1. ZrF4 in the amorphous phase, reaction Zr* + 4 F* + 2 C2H6(g) → Zr vacancy + ZrF2(C2H5)2(g) + 2 HF(g) at a top Zr atom (originally bonded to 6 F), 1.39 nm² surface cell: r2SCAN+rVV10 (remark: this method missed its lab check on which materials etch; one site of one small amorphous model) overall reaction energy, normalized per atom removed 7.95 eV
2. hexacoordinate site on the (01-12) face of GaF3, reaction Ga* + 3 F* + 3 HBr(g) → Ga vacancy + GaBr3(g) + 3 HF(g) at a top Ga atom (originally bonded to 6 F), 2.01 nm² surface cell: rev-vdW-DF2//r2SCAN+rVV10 (remark: r2SCAN+rVV10 missed its lab check on which materials etch) overall reaction energy, normalized per atom removed 2.10 eV
3. Y2O3 in its bulk form in Ia-3, etch reaction 1/2 Y2O3(s) + 3 HCl(g) + 2 N2H4(g) → YCl3(N2H4)2(g) + 1.5 H2O(g): ωB97M-V//r2SCAN+rVV10 (remark: only r2SCAN+rVV10 has a lab check's verdict) overall reaction energy, normalized per atom removed -1.64 eV
4. fluorinated m-ZrO2(-111) with 18.0 F/nm², reaction Zr* + 4 F* + 2 pyridine(g) → Zr vacancy + ZrF4(py)2(g) (py = pyridine) at a top Zr atom (originally bonded to 6 F; already out on the surface, 6.4 Å from its lattice site), rebuilt surface geometry, in-plane cell area 1.33 nm²: ωB97M-V//r2SCAN+rVV10 (remark: not checked against measurements; the surface has many rebuilt forms, and lower ones may exist; the surface is metastable, as it has a lower form) overall reaction energy, normalized per atom removed 0.37 eV
5. α-AlF3(01-12), 5c site, reaction Al* + 3 F* + PEt3(g) → Al vacancy + AlF3(PEt3)(g) at a top Al atom (originally bonded to 5 F), 1.92 nm² surface cell: HSE06-D3(BJ)//r2SCAN+rVV10 (remark: not checked against measurements) overall reaction energy, normalized per atom removed 3.45 eV
6. CuCl2(001) slab, reaction Cu* + 2 Cl* + 2 H(Me2amd)(g) → Cu vacancy + Cu(Me2amd)2(g) + 2 HCl(g) (Me2amd = N,N'-dimethylacetamidinate) at a top Cu atom (originally bonded to 4 Cl), 1.67 nm² surface cell: HSE06-D3(BJ)//r2SCAN+rVV10 (remark: r2SCAN+rVV10 missed its lab check on which materials etch; a lower magnetic state may exist; its electronic state is in doubt) overall reaction energy, normalized per atom removed 4.24 eV
7. fluorinated α-Al2O3 (0001) surface with an F coverage of 10.2 nm⁻², reaction Al* + 3 F* + 2 CH3COOH(g) → Al vacancy + AlF(CH3COO)2(g) + 2 HF(g) at a top Al atom (originally bonded to 3 F and 3 O), rebuilt surface geometry, in-plane cell area 1.37 nm²: r2SCAN+rVV10 (remark: this method missed its lab check on which materials etch; the surface has many rebuilt forms, and lower ones may exist) overall reaction energy, normalized per atom removed 4.35 eV
8. HfF4(-111) slab, reaction Hf* + 4 F* + 3 Hhfac(g) → Hf vacancy + HfF(hfac)3(g) + 3 HF(g) at a top Hf atom (originally bonded to 6 F), 1.78 nm² surface cell: HSE06-D3(BJ)//r2SCAN+rVV10 (remark: r2SCAN+rVV10 missed its lab check on which materials etch) overall reaction energy, normalized per atom removed 2.33 eV